Computed values

Crystal	Space group	System	Functional	Softest optical mode frequency at q = 0 (negative if unstable) [cm⁻¹]
GaN	P63/mmc	P63/mmc symmetry prior to optimization	GGA-PBE	-353.6
AlGa2ScO6	P-6m2	-	r²SCAN+rVV10	59.43
Sc2YN3	P-3m1	+1% [0001] uniaxial strain	GGA-PBE	139.8
W4MoGe3Si7	Cm	-	PET-OMat-S (machine-learned potential)	102.3